Calculated properties

MgZnO2 (Pmc21) with Sb on 12.5% of the Mg sites (2.6×10²¹ cm⁻³), ordered alloy, periodic array of neutral dopants, at the undoped r2SCAN lattice, site symmetry m, no spin-orbit coupling; LAK on r²SCAN geometries (remark: not checked against measurements; the host is distorted throughout the cell; another form is close in energy, and other methods may prefer it); mean energy of the minority-spin Sb p level in the conduction band (above the valence band edge): 4.92 eV; bottom of the minority-spin Sb p level in the conduction band (above the valence band edge): 3.90 eV; top of the minority-spin Sb p level in the conduction band (above the valence band edge): 6.60 eV; filling of the minority-spin Sb p level in the conduction band: 0.0 %; share on Sb of the minority-spin Sb p level in the conduction band: 39 %